## the gas-phase ligand exchange Ir(EtCp)(cod) + AlH3 → IrH(cod) + AlH2(EtCp), cod: 1,5-cyclooctadiene
ωB97X-D3(BJ) results
Ir–C bond distance (reacting bond, first reactant): 2.21 Å
Ir–C Mayer bond order in the first reactant (reacting bond): 1.95
first reactant's Hirshfeld charge on iridium: 0.19 e
reacting Al-H bond distance in reactant 2: 1.59 Å
second-reactant Mayer bond order for the Al–H bond that undergoes reaction: 0.95
Hirshfeld atomic charge q(Al) in the second reactant: 0.49 e

## gas-phase ligand exchange Ir(hfac)(CO)2 + Zn(C2H5)2 → Ir(C2H5)(CO)2 + Zn(C2H5)(hfac), hfac: hexafluoroacetylacetonate
ωB97X-D3(BJ) results
newly formed Ir–C bond distance in product 1: 2.08 Å
Mayer bond order (MBO) of the newly formed Ir–C bond in the first product: 0.79
Hirshfeld charge of Ir in the first product: -0.02 e
Zn-O distance (new bond, second product): 1.98 Å
Mayer bond order of the new Zn-O bond in the second product: 0.92
net charge on Zn in the second product from Hirshfeld population analysis: 0.54 e

## reactant complex of the gas-phase ligand exchange Ir(EtCp)(CO)2 + AlH3 → IrH(CO)2 + AlH2(EtCp), singlet
ωB97X-D3(BJ) results
distance between the Ir and C atoms whose bond is broken in the reaction: 2.22 Å
Ir-C Mayer bond order (bond broken by the reaction): 1.83
distance between the Al and H atoms whose bond is broken in the reaction: 1.61 Å
Al-H Mayer bond order (bond broken by the reaction): 0.91
separation of the iridium and hydrogen atoms between which the reaction forms a bond: 3.34 Å
Ir-H Mayer bond order (bond formed by the reaction): 0.02